Simulation summary

(101) surface of α-cristobalite SiO2 with 4.9 Q³ silanols per nm², reaction OH* + tBuOH → OtBu* + H2O (surface group's replacement), simulation box cross-sectional area: 1.63 nm2 / transition-state theory on r2SCAN+rVV10 (remark: not checked against measurements) / log10 of the rate constant of crossing the barrier in s⁻¹ (from the adsorbed state, 100 °C): -6.7 / log10 of the rate constant of crossing the barrier in s⁻¹ (from the adsorbed state, 200 °C): -2.7 / log10 of the rate constant of crossing the barrier in s⁻¹ (from the adsorbed state, 300 °C): 0.0 / log10 of the rate constant of crossing the barrier in s⁻¹ (from the adsorbed state, 400 °C): 1.9
clean (001)-oriented slab of monoclinic WO3, etch step CH3Cl(g) → CH3 (on 1 O) + Cl (on 1 W) (CH3Cl breaking its C-Cl bond), periodic surface cell, 1.08 nm² in area / transition-state theory on HSE06-D3(BJ)//r2SCAN+rVV10 (remark: not checked against measurements) / log10 of the rate constant of crossing the barrier in s⁻¹ (from the adsorbed state, 600 °C): -0.3
hydroxylated α-Al2O3(0001), with 15.3 bridging OH per nm², reaction O-H* + Nb(OEt)5 → O-Nb(OEt)4* + EtOH (first ligand exchange), 1.37 nm² cell / transition-state theory on rev-vdW-DF2//r2SCAN+rVV10 (remark: r2SCAN+rVV10 missed its lab check on barriers; the products lie above the transition state) / log10 of the rate constant of crossing the barrier in s⁻¹ (from the adsorbed state, 100 °C): 8.4 / log10 of the rate constant of crossing the barrier in s⁻¹ (from the adsorbed state, 200 °C): 9.3 / log10 of the rate constant of crossing the barrier in s⁻¹ (from the adsorbed state, 300 °C): 9.9 / log10 of the rate constant of crossing the barrier in s⁻¹ (from the adsorbed state, 400 °C): 10.3
otherwise clean germanium (001)-(2×1) surface, reaction PH* → P* + H* (decomposition of an adsorbed fragment; the group's H moves to a surface Ge atom that is two bonds from its site) bridging the two atoms of one dimer (Ge and Ge), slab model with a 2.56 nm² lateral cell / transition-state theory on rev-vdW-DF2//r2SCAN+rVV10 (remark: r2SCAN+rVV10 missed its lab check on barriers; other bonds change too; the surface rearranged as it relaxed) / log10 of the rate constant of crossing the barrier in s⁻¹ (300 °C): 4.4 / log10 of the rate constant of crossing the barrier in s⁻¹ (400 °C): 5.7 / log10 of the rate constant of crossing the barrier in s⁻¹ (500 °C): 6.6
Ru(10-10) with 6.5 Cl per nm² on its terrace, etch step *RuO2Cl + *Cl → RuO2Cl2(g) (the Ru is an adatom, and takes Cl from the terrace), 0.92 nm² cell / transition-state theory on rev-vdW-DF2//r2SCAN+rVV10 (remark: not checked against measurements; a higher saddle may lie on the way; its electronic state is in doubt; r2SCAN+rVV10's magnetism here may be an artefact; the products lie above the transition state; the saddle may be that of another motion) / log10 of the rate constant of crossing the barrier in s⁻¹ (25 °C): -0.3 / log10 of the rate constant of crossing the barrier in s⁻¹ (250 °C): 5.3 / log10 of the rate constant of crossing the barrier in s⁻¹ (600 °C): 8.2
HfF4(100) surface, ligand transfer F* + BF2Cl → Cl* + BF3, which hands Cl to a top Hf atom (originally bonded to 6 F), periodic surface cell, 1.52 nm² in area / transition-state theory on ωB97M-V//r2SCAN+rVV10 (remark: r2SCAN+rVV10 missed its lab check on barriers; the products lie above the transition state) / log10 of the rate constant of crossing the barrier in s⁻¹ (from the adsorbed state, 150 °C): 11.3 / log10 of the rate constant of crossing the barrier in s⁻¹ (from the adsorbed state, 250 °C): 11.7 / log10 of the rate constant of crossing the barrier in s⁻¹ (from the adsorbed state, 350 °C): 11.9
β-Si3N4(0001) with 6.0 NH2 and 6.0 NH per nm², reaction N-H* + Si(OMe)4 → N-Si(OMe)3* + MeOH (first ligand exchange), 1.50 nm² cell / transition-state theory on HSE06-D3(BJ)//r2SCAN+rVV10 with a CCSD(T) cluster correction (remark: r2SCAN+rVV10 missed its lab check on barriers; a higher saddle may lie on the way) / log10 of the rate constant of crossing the barrier in s⁻¹ (from the adsorbed state, 100 °C): -3.1 / log10 of the rate constant of crossing the barrier in s⁻¹ (from the adsorbed state, 200 °C): 0.1 / log10 of the rate constant of crossing the barrier in s⁻¹ (from the adsorbed state, 300 °C): 2.3 / log10 of the rate constant of crossing the barrier in s⁻¹ (from the adsorbed state, 400 °C): 3.8
uncovered Co(0001) surface, reaction TiCl3* → TiCl2* + Cl* (further dissociation; following TiCl4 → TiCl3* + Cl*; the grafted Ti is bonded to seven Co of the surface), slab model with a 0.84 nm² lateral cell / transition-state theory on rev-vdW-DF2//r2SCAN+rVV10 (remark: not checked against measurements) / log10 of the rate constant of crossing the barrier in s⁻¹ (100 °C): 7.1 / log10 of the rate constant of crossing the barrier in s⁻¹ (200 °C): 8.3 / log10 of the rate constant of crossing the barrier in s⁻¹ (300 °C): 9.0 / log10 of the rate constant of crossing the barrier in s⁻¹ (400 °C): 9.6
AlN(10-10) with NH2 and H coadsorbed on all surface Al and N sites, respectively (one per site), reaction N-AlH2(NMe3)* + NH3 → N-AlH(NH2)(NMe3)* + H2 (co-reactant's ligand exchange; following N-H* + AlH3(NMe3) → N-AlH2(NMe3)* + H2; the grafted Al is bonded to one N and two NH2 of the surface), simulation box cross-sectional area: 0.93 nm2 / transition-state theory on r2SCAN+rVV10 (remark: this method missed its lab check on barriers) / log10 of the rate constant of crossing the barrier in s⁻¹ (from the adsorbed state, 300 °C): 5.7 / log10 of the rate constant of crossing the barrier in s⁻¹ (from the adsorbed state, 400 °C): 6.7
Si0.5Ge0.5(100) surface with OH on the Si atom and H on the Ge atom of every dimer, on alternating sides of the dimer row, etch step (*GeH)(*Si)2Si(OH) + H2O(g) + H2O(g) → (*Si)2Si(OH)2 + *GeH2 + H2O(g) (H2O breaking the Si-Ge dimer bond, with a second H2O as the proton's relay), silicon atom with starting bonds of 1.66 Å to oxygen, 2.35 and 2.36 Å to silicon and 2.47 Å to germanium, losing the 2.47 Å bond, 1.22 nm² simulation cell / transition-state theory on rev-vdW-DF2//r2SCAN+rVV10 (remark: r2SCAN+rVV10 missed its lab check on barriers; one random arrangement of the alloy) / log10 of the rate constant of crossing the barrier in s⁻¹ (from the adsorbed state, 25 °C): -5.8 / log10 of the rate constant of crossing the barrier in s⁻¹ (from the adsorbed state, 250 °C): 1.3 / log10 of the rate constant of crossing the barrier in s⁻¹ (from the adsorbed state, 600 °C): 5.1
2×1-reconstructed Si(100) surface with each dimer atom capped by a single hydrogen atom, reaction Si-H* + AlH3(NMe3) → Si-AlH2(NMe3)* + H2 (ligand exchange on a hydrogen-ended surface), simulation box cross-sectional area: 1.18 nm2 / transition-state theory on rev-vdW-DF2//r2SCAN+rVV10 (remark: not checked against measurements) / log10 of the rate constant of crossing the barrier in s⁻¹ (from the adsorbed state, 100 °C): -2.3 / log10 of the rate constant of crossing the barrier in s⁻¹ (from the adsorbed state, 200 °C): 0.9 / log10 of the rate constant of crossing the barrier in s⁻¹ (from the adsorbed state, 300 °C): 3.0 / log10 of the rate constant of crossing the barrier in s⁻¹ (from the adsorbed state, 400 °C): 4.5
uncovered W(110) surface, reaction OH* → O* + H* (ligand's decomposition on a metal; following H2O → OH* + H), slab model with a 1.13 nm² lateral cell / transition-state theory on RPBE//r2SCAN+rVV10 (remark: not checked against measurements) / log10 of the rate constant of crossing the barrier in s⁻¹ (100 °C): 8.4 / log10 of the rate constant of crossing the barrier in s⁻¹ (200 °C): 9.4 / log10 of the rate constant of crossing the barrier in s⁻¹ (300 °C): 10.1 / log10 of the rate constant of crossing the barrier in s⁻¹ (400 °C): 10.5
bare Re(0001), reaction H2O → OH* + H* (dissociative adsorption), 1.05 nm² cell / transition-state theory on rev-vdW-DF2//r2SCAN+rVV10 (remark: r2SCAN+rVV10 missed its lab check on barriers) / log10 of the rate constant of crossing the barrier in s⁻¹ (from the adsorbed state, 300 °C): 7.4 / log10 of the rate constant of crossing the barrier in s⁻¹ (from the adsorbed state, 400 °C): 8.2
GaN(0001) with three quarters of the topmost Ga atoms bearing OH and the remaining quarter bearing H2O, reaction O-H* + AlMe3 → O-AlMe2* + CH4 (first ligand exchange), slab model with a 1.05 nm² lateral cell / transition-state theory on ωB97M-V//r2SCAN+rVV10 (remark: r2SCAN+rVV10 missed its lab check on barriers; other bonds change too; the polar slab has an unscreened field) / log10 of the rate constant of crossing the barrier in s⁻¹ (from the adsorbed state, 100 °C): 7.8 / log10 of the rate constant of crossing the barrier in s⁻¹ (from the adsorbed state, 200 °C): 8.9 / log10 of the rate constant of crossing the barrier in s⁻¹ (from the adsorbed state, 300 °C): 9.7 / log10 of the rate constant of crossing the barrier in s⁻¹ (from the adsorbed state, 400 °C): 10.2
otherwise clean InN(10-10), reaction OH* → O* + H* (decomposition of an adsorbed fragment; the group's H moves to a surface N atom that is three or more bonds from its site, and its O atom bonds to a surface In atom that is two bonds from its site) at two bonded surface atoms (In-OH and N-H), 1.61 nm² cell / transition-state theory on r2SCAN+rVV10 (remark: this method missed its lab check on barriers) / log10 of the rate constant of crossing the barrier in s⁻¹ (400 °C): 5.4 / log10 of the rate constant of crossing the barrier in s⁻¹ (550 °C): 6.6 / log10 of the rate constant of crossing the barrier in s⁻¹ (700 °C): 7.4
bare GaAs(110) slab, etch step *GaF2 + HF(g) → *GaF2-F + H (on 1 As), where F is shared with Ga (HF splitting its H-F bond; once the site has reacted with 2 HF), simulation box with 1.35 nm² in-plane area / transition-state theory on RPBE//r2SCAN+rVV10 (remark: not checked against measurements; a barrierless path may exist; the molecule first splits at other atoms) / log10 of the rate constant of crossing the barrier in s⁻¹ (from an intermediate, 25 °C): 2.5 / log10 of the rate constant of crossing the barrier in s⁻¹ (from an intermediate, 250 °C): 6.7 / log10 of the rate constant of crossing the barrier in s⁻¹ (from an intermediate, 600 °C): 8.9